[DFT (r2SCAN)] Cr2AlB2 (Cmmm), (110) surface, ending in Cr over B: half the trace of the surface stress tensor (tensile positive) = 0.9 N/m
[DFT (r2SCAN)] CsCl-type LaCd (Pm-3m), (100) face, terminated by a half-occupied layer of Cd, with La beneath: half the trace of the surface stress tensor (tensile positive) = 0.6 N/m
[DFT (r2SCAN)] barium rhodium germanide (BaRhGe3) (I4mm), (100) face, BaRhGe3-terminated, with BaRhGe3 beneath: half the trace of the surface stress tensor (tensile positive) = 1.3 N/m
[DFT (r2SCAN)] Sr-Au-Ga compound SrAu3Ga4 (P4/mmm), (001) face, terminated by a half-occupied layer of Sr, with Au beneath: half the trace of the surface stress tensor (tensile positive) = -1.2 N/m
[DFT (r2SCAN)] Y-Pd-Ga compound Y2PdGa (P2_1/m), (100) face, Pd-terminated, with Y beneath: half the trace of the surface stress tensor (tensile positive) = -0.4 N/m
[DFT (r2SCAN)] gadolinium nickel phosphide (GdNi4P2) (P4_2/mnm), (211) face, Ni-terminated, with NiP beneath: half the trace of the surface stress tensor (tensile positive) = 1.5 N/m
[DFT (r2SCAN)] calcium tungsten oxide (CaW2O6) (Pmn2_1), (100) face, terminated by a half-occupied layer of CaO2, with 2 O beneath: half the trace of the surface stress tensor (tensile positive) = 0.3 N/m
[DFT (r2SCAN)] calcium cobalt phosphide (CaCo2P2) (I4/mmm), (001) face, terminated by a half-occupied layer of Ca, with P beneath: half the trace of the surface stress tensor (tensile positive) = 1.8 N/m